Hf3ZrN2 [Amm2] by PBE => maximum first-shell bond length around nitrogen 2.282 Å